Calculations on the gas-phase dissociative ionization e⁻ + PtCl2(PMe3) → PtCl2 + PMe3⁺ + 2 e⁻ with PBE0-D3(BJ)//ωB97X-D3(BJ) (remark: not checked against measurements) yield a thermochemical threshold at 0 K of 10.66 eV.